Crystal & System & Functional & Remark & Calculated mean energy of the minority-spin impurity band in the gap (above the valence band edge) [eV] & Calculated bottom of the minority-spin impurity band in the gap (above the valence band edge) [eV] & Calculated top of the minority-spin impurity band in the gap (above the valence band edge) [eV] & Filling of the minority-spin impurity band in the gap [%] & Share on B of the minority-spin impurity band in the gap [%] & Share on B's neighbors of the minority-spin impurity band in the gap [%] \\
\hline
B-substituted 3C-SiC (F-43m, 1.56% of the C sublattice, dopant concentration 7.6×10²⁰ cm⁻³) & periodic dopants in charge state q = 0, undoped lattice parameters from r2SCAN, w/o SOC & r2SCAN & not checked against measurements; its carriers are neither clearly free nor bound; the valence band edge is ill-defined & 0.19 & 0.00 & 0.32 & 55 & 17 & 17 \\